[r2SCAN meta-GGA] RuVNb4 in P4/mmm, Ru-site Cu (Cu_Ru), 1 in 4: N(E) within ~0.4 eV of EF = 0.991 states/eV per atom
[MACE-MPA-0+D3(BJ) (machine-learned potential)] InGeTe in R-3m, In-site Al (Al_In), 1 in 8: ΔE_sub = -0.2 eV
[DFT (PBEsol)] Sc2W2C3 in C2/m (remark: without LO-TO splitting): highest Γ-point phonon frequency = 790 cm⁻¹
[DFT-LDA] GaAl2Zn2AuY3 in Amm2 (remark: doubtful: it includes the strain energy of another functional's geometry): mixing enthalpy with respect to P-62m Y3AuZn2Al3 and P-62m Y3AuZn2Ga3 = -2.840 meV atom⁻¹
[MS1] Au8NbTi in P4/m (remark: doubtful: it includes the strain energy of another functional's geometry): formation enthalpy = -0.3 eV atom⁻¹
[DFT (PBEsol)] Fe4MoTa, (10-10) surface slab, about 8 Å thick, with Ru for the outermost Fe: net magnetization = 0.6 μB per atom
[DFT (PBEsol)] CaIrO3-type magnesium metagermanate, Mg-site Ga (Ga_Mg), 1 in 6 (remark: doubtful): net spin magnetization integrated over the cell = 0.406 μB, largest on-site spin moment = 0.163 μB
[PBEsol+DMFT] Fe2AlSi in P4/mmm: highest long-lived on-site d-electron moment in the paramagnetic (PM) phase = 0.204 μB, largest unscreened (instantaneous) d-shell local moment = 1.592 μB, quasiparticle mass enhancement = 1.369
[r2SCAN meta-GGA] AuAgRh2P4O16 in C2/m: volumetric mass density = 5.167 g/cm3, average nearest-neighbor distance = 1.612 Å, length of lattice vector a = 15.49 Å, lattice parameter b = 5.206 Å, c-axis lattice parameter = 7.969 Å, ∠(a, c) of the conventional cell = 117.1 °
[r2SCAN meta-GGA] In2AlPSb2 in I-4m2: length of lattice vector a = 4.383 Å, c-axis lattice parameter = 18.68 Å
[mBEEF] AuTaHf in P4/nmm, (100) surface, 6.9 Å film: computed Eg = 0.0 eV
[r2SCAN+SOC] Al4InN5 in I-4: electron band mass = 0.28 m₀